DFT results

At the ωB97M-V/SMD//B3LYP-D4 level, HF attack on a Si(OSiH₃)(OH)F-OSiH₃ cluster representing SiO₂ with Si–O bond rupture in aqueous medium (with 3 extra explicit water molecules and 1 M etchant, via an associative route) (remark: this method missed its lab check) shows a gas-phase electronic contribution to ΔG‡ at 25 °C of -8.3 kJ/mol, a continuum solvation contribution to the Gibbs energy of activation at 25 °C of -10.3 kJ/mol, a contribution of the zero-point energy change to the free energy of activation at 25 °C of 7.1 kJ/mol, a thermal enthalpy contribution to the Gibbs free energy of activation at 25 °C of -2.7 kJ/mol and an activation entropy term −TΔS‡ at 25 °C of 58.9 kJ/mol.